DFT results

Al4Ag6Sr [P-6m2, #187]; r2SCAN; C_abs/V of a small sphere in water (400–700 nm) 21 μm²/μm³; C_abs/V of a small sphere in water (700–1350 nm) 2.9 μm²/μm³
BaK2P2O7 [R32, #155]; r²SCAN shifted to the HSE06 gap; refractive index extrapolated to infinite wavelength 1.54; high-frequency dielectric constant ε_∞ 2.37; refractive index at 589 nm 1.55; double refraction at long wavelengths 0.010; birefringence at 589 nm 0.010; Abbe number (ν_d) 73